Calculated properties

MACE-MPA-0+D3(BJ) (machine-learned potential) gives 1T-hafnium diselenide (P-3m1) (shear strain of +1.2% between the [11-20] and [0001] directions) a lowest optical phonon at the zone centre (negative if imaginary) of 121.2 cm⁻¹.
r²SCAN predicts that MgCdSeTe (Pmm2) has a lowest optical phonon at the zone centre (negative if imaginary) of 50.33 cm⁻¹.
PBEsol gives wurtzite beryllium sulphide (under an applied pressure of 10 GPa) a lowest optical phonon at the zone centre (negative if imaginary) of 148.9 cm⁻¹ and a mean electronic relative permittivity of 5.593.
LDA predicts that CsCdI2Br (Pmmm) (uniaxial strain ε = -1.2% along [010]) has a lowest optical phonon at the zone centre (negative if imaginary) of -26.02 cm⁻¹.
PBE gives rutile (titania) (uniaxial strain ε = -2.4% along [001]) a lowest optical phonon at the zone centre (negative if imaginary) of 50.09 cm⁻¹, a mean electronic relative permittivity of 7.754 and a long-wavelength refractive index (mean over directions) of 2.785. In the lab, unstrained TiO2 (rutile, P42/mnm) shows an electronic permittivity of 7.3 (square of refractive index) and a refractive index of 2.71 (at 500 nm).
PBE predicts that A15 Ti3Ir (Pm-3n) has a lowest optical phonon at the zone centre (negative if imaginary) of 99.50 cm⁻¹.
SevenNet-0 (machine-learned potential) predicts that NiMo2 (Fm-3m) has a lowest optical phonon at the zone centre (negative if imaginary) of -103.5 cm⁻¹.
PBEsol predicts that wurtzite beryllium telluride (under biaxial strain of -1.5% in the (0001) plane) has a lowest optical phonon at the zone centre (negative if imaginary) of 65.56 cm⁻¹ and a mean electronic relative permittivity of 7.560. In experiments on unstrained BeTe (zinc blende, F-43m), the electronic permittivity is 7 (298 K, infrared reflection).
PBE+D3 predicts that a 2D sheet of SbInSe2Te (+0.5% in-plane biaxial strain) has a lowest optical phonon at the zone centre (negative if imaginary) of 15.70 cm⁻¹.
PBEsol predicts that rock-salt strontium selenide (uniaxial strain ε = -1.2% along [001]) has a lowest optical phonon at the zone centre (negative if imaginary) of 134.2 cm⁻¹, a mean electronic relative permittivity of 5.427, a long-wavelength refractive index (mean over directions) of 2.330 and a birefringence (extraordinary less ordinary index) of 0.007. In experiments on unstrained SrSe (Fm-3m), the electronic permittivity is 4.24 and the refractive index is 2.252 (at 540 nm).
PET-MAD-S 1.6 (machine-learned potential) predicts that NaBaGaF6 (P312) has a lowest optical phonon at the zone centre (negative if imaginary) of 45.53 cm⁻¹.
PBE predicts that rhodium sesquisulfide (R-3c) has a lowest optical phonon at the zone centre (negative if imaginary) of 157.2 cm⁻¹.
MACE-MPA-0 (machine-learned potential) gives ThCd2 (P6/mmm) a lowest optical phonon at the zone centre (negative if imaginary) of 63.21 cm⁻¹.
MACE-MPA-0+D3(BJ) (machine-learned potential) predicts that InGa5As6 (P3m1) has a lowest optical phonon at the zone centre (negative if imaginary) of 31.72 cm⁻¹.
MACE-MPA-0 (machine-learned potential) predicts that TaNbN2 (Pmm2) has a lowest optical phonon at the zone centre (negative if imaginary) of 157.7 cm⁻¹.
PBE predicts that LaAgO2 (P63/mmc) has a lowest optical phonon at the zone centre (negative if imaginary) of 26.43 cm⁻¹, a mean electronic relative permittivity of 4.721, a long-wavelength refractive index (mean over directions) of 2.173 and a birefringence (extraordinary less ordinary index) of -0.044.